DFT results

1. CrVMoO6 (P42nm): r2SCAN+U gap slope with pressure -6.8 meV/GPa, calculated gap slope with log volume 1.68 eV, calculated least direct gap slope with log volume 2.11 eV, log moment slope with log volume 0.41, hydrostatic bulk modulus 246 GPa
2. AgGaCl4 (I-4): r2SCAN+rVV10 gap slope with pressure -76.0 meV/GPa, calculated gap slope with log volume 1.00 eV, calculated least direct gap slope with log volume 0.95 eV, hydrostatic bulk modulus 13.2 GPa
3. monoclinic CrBr₂Cl (C2/m): r2SCAN+U+rVV10 gap slope with pressure -71.9 meV/GPa, calculated gap slope with log volume 1.33 eV, calculated least direct gap slope with log volume 0.82 eV, log moment slope with log volume 0.10, hydrostatic bulk modulus 18.5 GPa
4. orthorhombic La₂ZrSe₅ (Pnma): r2SCAN+rVV10 gap slope with pressure -8.0 meV/GPa, calculated gap slope with log volume 0.55 eV, calculated least direct gap slope with log volume 0.55 eV, hydrostatic bulk modulus 68.2 GPa
5. tetragonal BaAu₂F₈ (I4̄): r2SCAN gap slope with pressure 13.1 meV/GPa, calculated gap slope with log volume -0.30 eV, calculated least direct gap slope with log volume -0.30 eV, hydrostatic bulk modulus 22.8 GPa
6. orthorhombic CaCo₂O₄ (Pnma): r2SCAN+U gap slope with pressure 7.1 meV/GPa, calculated gap slope with log volume -1.53 eV, calculated least direct gap slope with log volume -1.53 eV, hydrostatic bulk modulus 215 GPa
7. triclinic ordered Ba₀.₅Ca₁.₅Si₅O₃N₆ (P1): r2SCAN gap slope with pressure 30.0 meV/GPa, calculated gap slope with log volume -4.29 eV, calculated least direct gap slope with log volume -6.85 eV, hydrostatic bulk modulus 143 GPa
8. tetragonal Ag₃CuIn₄Te₈ (P4̄): r2SCAN+rVV10 gap slope with pressure 60.1 meV/GPa, calculated gap slope with log volume -2.80 eV, hydrostatic bulk modulus 46.5 GPa
9. cubic Cs₂TaCl₆ (Fm3̄m): r2SCAN+rVV10 gap slope with pressure -49.9 meV/GPa, calculated gap slope with log volume 0.79 eV, calculated least direct gap slope with log volume 0.21 eV, log moment slope with log volume 0.03, hydrostatic bulk modulus 15.9 GPa
10. tetragonal Li₂TlAlSe₄ (I4̄): r2SCAN+rVV10 gap slope with pressure 37.3 meV/GPa, calculated gap slope with log volume -1.38 eV, calculated least direct gap slope with log volume -1.38 eV, hydrostatic bulk modulus 37.0 GPa
11. monoclinic Sr₇Mn₄O₁₂ (P2₁/c): r2SCAN+U gap slope with pressure 8.7 meV/GPa, calculated gap slope with log volume -0.76 eV, calculated least direct gap slope with log volume -0.91 eV, log moment slope with log volume 0.21, hydrostatic bulk modulus 87.8 GPa
12. monoclinic La₄MgTe₇ (Cm): r2SCAN+rVV10 gap slope with pressure -62.8 meV/GPa, calculated gap slope with log volume 2.83 eV, calculated least direct gap slope with log volume 2.21 eV, hydrostatic bulk modulus 45.1 GPa
13. monoclinic Ba₆Co₇F₂₆ (Cm): r2SCAN+U gap slope with pressure -28.7 meV/GPa, calculated gap slope with log volume 2.04 eV, calculated least direct gap slope with log volume 3.06 eV, log moment slope with log volume 0.02, hydrostatic bulk modulus 71.0 GPa
14. ZnScCrO4 (Imma): r2SCAN+U gap slope with pressure 8.2 meV/GPa, calculated gap slope with log volume -1.45 eV, calculated least direct gap slope with log volume -1.52 eV, log moment slope with log volume 0.20, hydrostatic bulk modulus 178 GPa
15. Ag2SnF7 (C2/c): r2SCAN gap slope with pressure 14.9 meV/GPa, calculated gap slope with log volume -0.59 eV, calculated least direct gap slope with log volume 1.22 eV, log moment slope with log volume 0.06, hydrostatic bulk modulus 39.5 GPa
16. tetragonal Sr₂Mn₂OSe₂F₂ (I4/mmm): r2SCAN gap slope with pressure -50.4 meV/GPa, calculated gap slope with log volume 3.29 eV, calculated least direct gap slope with log volume 2.79 eV, log moment slope with log volume 0.13, hydrostatic bulk modulus 65.3 GPa